hexagonal NaBaSbO₃ (P6₃); PBE; mean atomic volume: 20.5 Å³/atom